DFT results

With r2SCAN with a full core hole, we obtain for the O atom (of those within 4 Å) whose 1s level changes most at an O vacancy (charge +2) in amorphous mixed oxide of indium, gallium and zinc in the atomic proportions 1:4:1 (remark: such values missed their lab check; a learned potential made the glass; most sites include a lasting rearrangement of the glass) a shift in the O K-edge absorption threshold from that of the same atom with no defect, average of the 4 sites with bonds to 2 gallium and 1 zinc atoms of -0.46 eV, a per-atom defect-induced shift of the O K-edge onset, averaged over the 11 O sites coordinated by 3 Ga of 0.05 eV, a shift in the O K-edge absorption threshold from that of the same atom with no defect, average of the 3 sites with bonds to 1 gallium and 2 zinc atoms of -0.22 eV, a shift in the O K-edge absorption threshold from that of the same atom with no defect, average of the 3 sites with bonds to 2 indium and 2 gallium atoms of -0.44 eV, a shift in the O K-edge absorption threshold from that of the same atom with no defect, average of the 5 sites with bonds to 1 indium and 2 gallium atoms of -0.24 eV and a mean O K-edge threshold shift with respect to the defect-free structure at the same site, 3 sites bonded to 1 In, 1 Ga and 1 Zn of -0.27 eV.
With r2SCAN with a full core hole, we obtain for an O atom (neighbours In at 2.03 Å (which has 5 O), In at 2.11 Å (5 O), In at 2.19 Å (4 O); 2.59 Å from the defect) at an O vacancy (charge +2; the missing O was bonded to 3 In; nearest metals In at 2.3 Å, In at 2.5 Å, In at 2.8 Å, In at 3.0 Å and In at 3.1 Å) in amorphous In-Ga-Zn oxide (In:Ga:Zn = 4:1:1) (remark: such values missed their lab check; a learned potential made the glass) an O K-edge XANES onset shift (same atom, with defect minus without) of -0.06 eV and an O K-edge XAS centroid shift vs. the same atom in the defect-free structure of -0.29 eV.
Calculations on an O atom (neighbours Zn at 1.80 Å (which has 3 O), Ga at 1.89 Å (4 O), Zn at 1.99 Å (5 O), Zn at 2.16 Å (4 O); 3.59 Å from the defect) at an O vacancy (charge +2; the missing O was bonded to 1 Ga and 3 Zn; nearest metals Zn at 2.5 Å, Zn at 2.7 Å, Zn at 2.8 Å, Zn at 2.9 Å and Ga at 3.0 Å) in a-Ga-Zn-O (cation ratio Ga:Zn = 1:2) with r2SCAN with half a core hole (remark: such values missed their lab check; a learned potential made the glass; includes a lasting rearrangement of the glass) yield an O K-edge XANES onset shift (same atom, with defect minus without) of 0.17 eV and an O K-edge XAS centroid shift vs. the same atom in the defect-free structure of 0.15 eV.
With r2SCAN with a full core hole, we obtain for an O atom (neighbours In at 2.00 Å (which has 4 O), In at 2.13 Å (6 O), In at 2.14 Å (6 O); 2.74 Å from the defect) at an O vacancy (charge +2; the missing O was bonded to 4 In; nearest metals In at 2.3 Å, In at 2.5 Å, In at 2.5 Å, In at 2.7 Å and In at 3.7 Å) in In₂O₃ in the amorphous state (remark: such values missed their lab check; a learned potential made the glass) an O K-edge XANES onset shift (same atom, with defect minus without) of -0.40 eV and an O K-edge XAS centroid shift vs. the same atom in the defect-free structure of 0.18 eV.
Calculations on an O atom (neighbours Ga at 1.84 Å (which has 4 O), Ga at 1.88 Å (4 O), Ga at 1.97 Å (3 O); 3.52 Å from the defect) at an O vacancy (charge 0; the missing O was bonded to 1 Ga and 3 Zn; nearest metals Ga at 1.6 Å, Zn at 1.7 Å, Zn at 2.6 Å, Zn at 2.8 Å and Ga at 3.2 Å) in a-Ga-Zn-O (cation ratio Ga:Zn = 1:5) with LAK with a full core hole on r2SCAN geometries (remark: such values missed their lab check; a learned potential made the glass) yield an O K-edge XANES onset shift (same atom, with defect minus without) of -0.06 eV and an O K-edge XAS centroid shift vs. the same atom in the defect-free structure of 0.00 eV.
With r2SCAN with half a core hole, we obtain for an O atom (of a hydroxyl; neighbours Ga at 1.87 Å (which has 5 O), Zn at 2.05 Å (4 O); H at 1.022 Å; 1.02 Å from the defect) at interstitial H (charge +1; as a hydroxyl; nearest metals Ga at 2.4 Å, Ga at 2.5 Å, Zn at 2.6 Å, Zn at 2.7 Å and Ga at 2.9 Å) in amorphous mixed oxide of indium, gallium and zinc in the atomic proportions 1:3:6 (remark: such values missed their lab check; a learned potential made the glass) an O K-edge XANES onset shift (same atom, with defect minus without) of 1.33 eV and an O K-edge XAS centroid shift vs. the same atom in the defect-free structure of 1.12 eV.
With LAK with a full core hole on r2SCAN geometries, we obtain for an O atom (neighbours Ga at 1.89 Å (which has 4 O), Zn at 2.00 Å (2 O), Zn at 2.13 Å (4 O), In at 2.21 Å (5 O); 2.5 Å from the defect) at an O vacancy (charge 0; the missing O was bonded to 2 In and 1 Zn; nearest metals Zn at 1.6 Å, In at 1.9 Å, In at 2.5 Å, Ga at 3.0 Å and Ga at 3.5 Å) in low-density amorphous InGaZnO₄ (4.75 g/cm³) (remark: such values missed their lab check; a learned potential made the glass) an O K-edge XANES onset shift (same atom, with defect minus without) of -0.57 eV and an O K-edge XAS centroid shift vs. the same atom in the defect-free structure of -0.07 eV.
Calculations on an O atom (neighbours Ga at 1.81 Å (which has 4 O), Ga at 1.93 Å (5 O), Zn at 1.97 Å (4 O); 2.85 Å from the defect) at an O vacancy (charge +2; the missing O was bonded to 2 Ga and 1 Zn; nearest metals Ga at 1.6 Å, Ga at 2.4 Å, Zn at 2.8 Å, Ga at 3.4 Å and Ga at 3.6 Å) in a-Ga-Zn-O (cation ratio Ga:Zn = 5:1) with LAK with a full core hole on r2SCAN geometries (remark: such values missed their lab check; a learned potential made the glass) yield an O K-edge XANES onset shift (same atom, with defect minus without) of 0.25 eV and an O K-edge XAS centroid shift vs. the same atom in the defect-free structure of -0.10 eV.
With LAK with a full core hole on r2SCAN geometries, we obtain for an O atom (neighbours Ga at 1.89 Å (which has 4 O), Zn at 1.91 Å (3 O), Ga at 2.03 Å (3 O); 2.69 Å from the defect) at an O vacancy (charge 0; the missing O was bonded to 2 Ga and 1 Zn; nearest metals Ga at 1.5 Å, Ga at 1.7 Å, Zn at 2.6 Å, Zn at 3.2 Å and Ga at 3.6 Å) in a-Ga-Zn-O (cation ratio Ga:Zn = 2:1) (remark: such values missed their lab check; a learned potential made the glass) an O K-edge XANES onset shift (same atom, with defect minus without) of -0.29 eV and an O K-edge XAS centroid shift vs. the same atom in the defect-free structure of -0.08 eV.
With LAK with a full core hole on r2SCAN geometries, we obtain for an O atom (neighbours Ga at 1.83 Å (which has 3 O), Ga at 1.88 Å (4 O), Zn at 2.01 Å (4 O); 1.74 Å from the defect) at an O vacancy (charge 0; the missing O was bonded to 1 In, 1 Ga and 1 Zn; nearest metals Zn at 2.1 Å, In at 2.3 Å, Ga at 2.5 Å, Ga at 2.6 Å and Zn at 3.2 Å) in amorphous In-Ga-Zn oxide (In:Ga:Zn = 3:2:1) (remark: such values missed their lab check; a learned potential made the glass) an O K-edge XANES onset shift (same atom, with defect minus without) of -0.54 eV and an O K-edge XAS centroid shift vs. the same atom in the defect-free structure of 0.90 eV.
Calculations on the O atom (of those within 4 Å) whose 1s level changes most at an O vacancy (charge +2) in amorphous mixed oxide of indium, gallium and zinc in the atomic proportions 1:1:4 with LAK with a full core hole on r2SCAN geometries (remark: such values missed their lab check; a learned potential made the glass; some sites include a lasting rearrangement of the glass) yield a shift in the O K-edge absorption threshold from that of the same atom with no defect, average of the 4 sites with bonds to 1 gallium and 3 zinc atoms of 0.34 eV, a mean O K-edge threshold shift with respect to the defect-free structure at the same site, 5 sites bonded to 1 In, 1 Ga and 1 Zn of -0.39 eV, a per-atom defect-induced shift of the O K-edge onset, averaged over the 4 O sites coordinated by 4 Zn of -0.33 eV, a shift of the intensity-weighted mean energy of the oxygen K-edge absorption from the same atom's defect-free value, averaged across 24 sites of -0.14 eV, a ΔE_centroid (O K-edge XAS, same atom with defect minus without, min over 24 sites) of -0.83 eV and an O K-edge absorption centroid shift relative to the same atom without the defect, maximum over 24 sites of 0.19 eV.
Calculations on an O atom (neighbours Ga at 1.91 Å (which has 4 O), Zn at 1.96 Å (4 O), In at 2.24 Å (6 O), In at 2.33 Å (6 O); 2.3 Å from the defect) at an O vacancy (charge +2; the missing O was bonded to 1 In and 2 Ga; nearest metals In at 2.0 Å, Ga at 2.6 Å, Ga at 2.7 Å, Zn at 3.1 Å and Zn at 3.3 Å) in amorphous mixed oxide of indium, gallium and zinc in the atomic proportions 2:1:1 with LAK with a full core hole on r2SCAN geometries (remark: such values missed their lab check; a learned potential made the glass) yield an O K-edge XANES onset shift (same atom, with defect minus without) of -0.68 eV and an O K-edge XAS centroid shift vs. the same atom in the defect-free structure of -0.16 eV.
With LAK with a full core hole on r2SCAN geometries, we obtain for an O atom (of a hydroxyl; neighbours In at 2.15 Å (which has 6 O), In at 2.16 Å (5 O); H at 1.005 Å; 1.01 Å from the defect) at interstitial H (charge +1; as a hydroxyl; nearest metals Zn at 2.2 Å, In at 2.5 Å, In at 2.7 Å, Zn at 2.8 Å and Zn at 2.9 Å) in a-In-Zn-O (cation ratio In:Zn = 1:2) (remark: such values missed their lab check; a learned potential made the glass) an O K-edge XANES onset shift (same atom, with defect minus without) of 1.87 eV and an O K-edge XAS centroid shift vs. the same atom in the defect-free structure of 0.92 eV.
Calculations on an O atom (of a hydroxyl; neighbours Ga at 1.88 Å (which has 5 O), Zn at 2.02 Å (4 O); H at 0.994 Å; 0.99 Å from the defect) at interstitial H (charge +1; as a hydroxyl; nearest metals Zn at 2.2 Å, Ga at 2.3 Å, Zn at 2.4 Å, Zn at 2.6 Å and Ga at 2.6 Å) in a-Ga-Zn-O (cation ratio Ga:Zn = 1:1) with r2SCAN with half a core hole (remark: such values missed their lab check; a learned potential made the glass) yield an O K-edge XANES onset shift (same atom, with defect minus without) of 2.14 eV and an O K-edge XAS centroid shift vs. the same atom in the defect-free structure of 1.30 eV.
Calculations on an O atom (neighbours Ga at 1.83 Å (which has 4 O), Ga at 1.87 Å (4 O), Ga at 1.91 Å (5 O); 3.2 Å from the defect) at an O vacancy (charge +2; the missing O was bonded to 3 Ga; nearest metals Ga at 1.8 Å, Ga at 2.1 Å, Ga at 2.4 Å, Ga at 2.8 Å and Ga at 3.3 Å) in Ga₂O₃ in the amorphous state with r2SCAN with half a core hole (remark: such values missed their lab check; a learned potential made the glass; the structure isn't a minimum in HSE06; includes a lasting rearrangement of the glass) yield an O K-edge XANES onset shift (same atom, with defect minus without) of 0.92 eV and an O K-edge XAS centroid shift vs. the same atom in the defect-free structure of 0.66 eV.
Calculations on an O atom (of a hydroxyl; neighbours In at 2.27 Å (which has 5 O), In at 2.39 Å (6 O), In at 2.43 Å (6 O); H at 0.976 Å; 0.98 Å from the defect) at interstitial H (charge +1; as a hydroxyl; nearest metals In at 2.4 Å, In at 2.5 Å, In at 2.6 Å, In at 2.8 Å and In at 3.3 Å) in a-In-Zn-O (cation ratio In:Zn = 5:1) with r2SCAN with half a core hole (remark: such values missed their lab check; a learned potential made the glass) yield an O K-edge XANES onset shift (same atom, with defect minus without) of 2.01 eV and an O K-edge XAS centroid shift vs. the same atom in the defect-free structure of 1.06 eV.